First-principles data

When CHC adsorbed on the Si-terminated (112) surface of tetragonal MoSi₂ is calculated with rev-vdW-DF2, the shortest C–Si bond length between adsorbate and surface is 1.86 Å, the shortest C–Mo bond length between adsorbate and surface is 2.25 Å, the adsorbate C–C bond length is 1.45 Å and the C–H bond length in the adsorbate is 1.10 Å.
We ran rev-vdW-DF2 on adsorbed CH₃C(CH)O on Ni/Si-terminated NiSi(111) and found that its shortest C–Si bond length between adsorbate and surface is 1.95 Å, its shortest O–Si bond length between adsorbate and surface is 1.75 Å, its d_max(C-H) within the adsorbate is 1.10 Å, its maximum C-C bond length within the adsorbate is 1.49 Å and its C–O bond length in the adsorbate is 1.32 Å.
We ran rev-vdW-DF2 on SiICH2CHCH2 adsorbed on Si-terminated CoSi2(111) and found that its shortest C–Si bond length between adsorbate and surface is 1.96 Å, its shortest C–Co bond length between adsorbate and surface is 2.21 Å, its shortest Si–Co bond length between adsorbate and surface is 2.24 Å, its shortest bond from adsorbate Si to surface Si is 2.37 Å, its maximum C-C bond length within the adsorbate is 1.55 Å and its C–Si bond length in the adsorbate is 1.91 Å.
We ran rev-vdW-DF2 on CHCHCHCHCH adsorbed on C49 TiSi₂(021) with Si termination (a < c < b setting) and found that its shortest C–Si bond length between adsorbate and surface is 1.87 Å, its shortest C–Ti bond length between adsorbate and surface is 2.37 Å and its maximum C-C bond length within the adsorbate is 1.42 Å.